Calculated properties

| formula | space group | system | theory | ε(0) |
|---|---|---|---|---|
| FeZn2H6 | Fm-3m, no. 225 | - | PBEsol | 89.3 |
| SnMg2SiN4 | I-42m, no. 121 | 4 GPa | PBEsol | 9.3 |
| Bi3SbO8 | P-1, no. 2 | - | PBEsol | 25.9 |
| Al2GeSe | I-42d, no. 122 | +2% (001) biaxial strain | r2SCAN | 12.5 |